Calculations on the point defect Cd_Ga (site 1 of 3) in In2Ga3AlAs6 (indium gallium aluminum arsenide) (Pm, monoclinic) (on 1 of 6 sublattice sites) with DFT-LDA (remark: doubtful: it includes the strain energy of another functional's geometry) yield an energy of substitution of 1.06 eV.
With HSE06 hybrid DFT, we obtain for the point defect V_As^{×} (site 4 of 5) in In6PAs5 (P3m1, trigonal) (cell size N_atoms = 36) a theoretical maximum gap around the Fermi energy of 0.256 eV, a theoretical energy gap between occupied and unoccupied states of 0.000 eV and a maximum atom-resolved spin moment of 0.090 μ_B.
Calculations on Pb3Sn2Se4S (Cm, monoclinic) with DFT (PBEsol) yield an atomic volume of 27.0 Å³/atom.
Experiment gives Cs (Im-3m) a work function of 2.14 eV (thermionic). Calculations on a hcp cesium(0001) slab (17.6 Å thick film) with r2SCAN+D3(BJ) yield a WF of 2.04 eV.
Calculations on PbSnSe2Te (R3m, rhombohedral) with r2SCAN+rVV10+SOC (remark: doubtful: it includes the strain energy of another functional's geometry) yield a ΔEf of -0.29 eV per atom.
Calculations on the (110) surface of HfTiSi2 (Pmc21) (9.0 Å film) with DFT (PBE) yield an average nearest-neighbor distance of 2.505 Å, a film thickness (nucleus to nucleus) of 7.779 Å and a separation of the closest pair of atoms of 2.367 Å.
With DFT (PBE), we obtain for a neutral Si-on-Ti antisite in TiTaSi4 (Amm2) (30-atom cell, from the pure elements) (remark: doubtful: it includes the strain energy of another functional's geometry) a ΔEf of 3.77 eV.
With DFT (PBEsol), we obtain for a Si5C(100) slab (I-4m2, tetragonal) (H-capped slab of thickness 7.1 Å) an IP of 4.04 eV.